Computed values

According to r²SCAN+rVV10, Sb substituting for Ir in CaIrO3 [P6322] (1 in 6) has a ΔE_sub of -2.06 eV. According to DFT-r2SCAN, C on the B site (CB) (site 1 of 3) in NbW₂MoB₄ [Amm2, no. 38] (site fraction 1/12) has a ΔE_sub of 2.42 eV. According to r²SCAN+rVV10, Sn substituting for Ti in D022 TiAl3 [I4/mmm] (1 in 9) has a ΔE_sub of 3.41 eV. At the r²SCAN+D3(BJ) level, As on the N site (AsN) in Ba₃NF₃ [P2₁/m, no. 11] (site fraction 1/4) shows a ΔE_sub of -0.40 eV. At the DFT-PBEsol level, Au on the Ru site (AuRu) (14-fold site) in CaNb₂Ru₃ [P4/mmm, no. 123] (site fraction 1/12) shows a ΔE_sub of 1.00 eV. According to DFT (LDA), Sb on the Ge site (SbGe) in GeAs₂Te₄ [R3̄m, no. 166] (site fraction 1/4) (remark: doubtful: it includes the strain energy of another functional's geometry) has a ΔE_sub of 0.42 eV. According to BEEF-vdW, Ni on the Cu site (NiCu) in Ti₂Ta₂Ru₃Cu [R3m, no. 160] (site fraction 1/4) (remark: doubtful: it includes the strain energy of another functional's geometry) has a ΔE_sub of -0.61 eV. At the DFT-r2SCAN level, Ca on the Sr site (CaSr) (next to 5 Ga and 2 Ge) in Sr₄Ga₃Ge [Pmm2, no. 25] (site fraction 1/16) shows a ΔE_sub of -0.02 eV. At the DFT-HSE06 level, Li on the Au site (LiAu) in Au₃Ag₇Zn [P3, no. 143] (site fraction 1/9) (remark: doubtful: it includes the strain energy of another functional's geometry) shows a ΔE_sub of -0.54 eV. According to PET-OMat-S+D3(BJ) (machine-learned potential), S on the Br site (SBr) in ordered CsCl₀.₇₅Br₀.₂₅ [Pm3̄m, no. 221] (site fraction 1/4) has a ΔE_sub of 2.77 eV. At the DFT-PBEsol level, Pt substituting for Nb in D022 NbAl3 [I4/mmm] (1 in 9) shows a ΔE_sub of 0.53 eV. According to PET-OMat-S (machine-learned potential), As on the P site (AsP) (site 8 of 8) in γ-MnP₄ (site fraction 1/32) has a ΔE_sub of 0.76 eV. At the DFT-PBEsol level, Sc substituting for Ti in TiIr2Ga [P4/mmm] (1 in 8) shows a ΔE_sub of -0.57 eV. At the vdW-DF level, Zr on the Sn site (ZrSn) in stannite Cu₂ZnSnSe₄ (site fraction 1/5) (remark: doubtful: it includes the strain energy of another functional's geometry) shows a ΔE_sub of -2.43 eV. According to r²SCAN+SOC, Ga on the Al site (GaAl) (site 4 of 4) in Mo₃Al₈ [C2/m, no. 12] (site fraction 1/24) (remark: doubtful: it includes the strain energy of another functional's geometry) has a ΔE_sub of 0.24 eV. At the DFT-PBEsol level, Zr on the Ti site (ZrTi) in Nb₃TiC₂Ge₂ [P3m1, no. 156] (site fraction 1/4) shows a ΔE_sub of 0.07 eV.